Computed values

| compound | space group | theory | result |
|---|---|---|---|
| LaTi₂O₅ (lanthanum titanium oxide) | No. 59 | r2SCAN+U | density 4.84 g/cm³ |
| TlCuZn₂Br₆ (thallium copper zinc bromide) | No. 15 | r2SCAN+rVV10 | computed band gap 2.60 eV |
| intermetallic La₅Cu₂Bi | No. 140 | r²SCAN | net spin moment (with spin-orbit coupling) 0.64 μB per formula unit |
| Ho₂Sc₂BCl₅ | No. 12 | r²SCAN | volume 22.7 Å³ per atom |
| Nb₅Ru₁₀AlB₄ (niobium ruthenium aluminum boride) | No. 83 | r²SCAN | states at the Fermi level 0.29 per eV per atom |
| intermetallic LaRh | No. 194 | r²SCAN | reflectance (450 nm) 50 %; reflectance (550 nm) 47 %; reflectance (633 nm) 45 %; reflectance (650 nm) 46 % |
| Na₂SrCeTe₄ (sodium strontium cerium telluride) | No. 10 | r2SCAN+rVV10 | hole mass (at 2° from [101]) 0.83 m_e; hole mass (along b) 2.2 m_e; hole mass (at 3° from [10−1]) 3.7 m_e |
| C₆H₆N₄O₄ | No. 9 | r2SCAN+rVV10 | nearest neighbours (H–N) 1.01 Å; nearest neighbours (C–H) 1.08 Å; nearest neighbours (O–N) 1.24 Å; nearest neighbours (C–N) 1.33 Å |
| Mo₃Al₂GeSi₃ | No. 5 | r²SCAN | states at the Fermi level 0.52 per eV per atom |
| Ti₄PN₃ | No. 194 | r²SCAN | bulk modulus 247 GPa |
| intermetallic PaRuGa₂ | No. 11 | r²SCAN | colour CIELAB (L*) 79; colour CIELAB (a*) -2; colour CIELAB (b*) 2; colour CIELAB (C*) 3 |
| C₂₀H₁₇ClN₂O₄ | No. 1 | r2SCAN+rVV10 shifted to the HSE06 gap | refractive index at long wavelengths 1.81; electronic permittivity 3.27; refractive index at 589 nm 1.87; birefringence at long wavelengths 0.256; birefringence at 589 nm 0.317; Abbe number 17 |